Crystal; System; Functional; Spatial extent (rms radius) of the excess-electron orbital in the fragmented anion [Å]
gaseous GaMe2(NH3); name: amminedimethylgallium; ωB97M-V//ωB97X-D3(BJ); 2.2
gaseous GaMe2(OH2); name: aquadimethylgallium; ωB97M-V//ωB97X-D3(BJ); 2.2